Simulation summary

According to HSE, monoclinic KErP2S7 (#14) (remark: 4f levels left out) has a calculated VBM–CBM gap of 3.74 eV.
At the HSE level, triclinic Li5Mn2Fe3O10 (#2) shows a calculated VBM–CBM gap of 2.64 eV.
According to HSE, CsScV2S7 (C2) has a calculated VBM–CBM gap of 2.15 eV.
At the r²SCAN level, tetragonal RbKCaH4 (#107) shows a calculated VBM–CBM gap of 3.84 eV.